Computed values

The reaction O-H* + SiH3Cl → O-SiH3* + HCl (first ligand exchange) on a-SiO2 at a surface coverage of 4.1 OH/nm² (cell area 1.45 nm²) was studied in r²SCAN+rVV10 (remark: one patch of a glass that a learned potential made), where its highest occupied orbital energy E_HOMO of the reacted slab (vacuum level at zero, any gaseous product desorbed) equals -7.80 eV, its slab ε_LUMO referenced to the vacuum level (after the step, any evolved gas removed) equals -1.62 eV and its reaction-induced change in the cell's outward surface dipole, with any gaseous byproduct removed, relative to the surface before the step equals 0.22 e Å.
Within r²SCAN+rVV10, the etch step (*N)2(*NH)SiF + HCl(g) → (*N)(*NH)SiClF + *NH (HCl breaking the Si-N back bond (to *N)) on β-Si3N4(0001) surface with 6.0 F atoms and 6.0 NH groups per nm² (cell area 1.50 nm²) (remark: one edge is a state of the slab's back) is found to have a vacuum-aligned HOMO level of the starting slab of -6.26 eV and a slab conduction band minimum (CBM) including surface states, relative to vacuum, before reaction of -1.67 eV.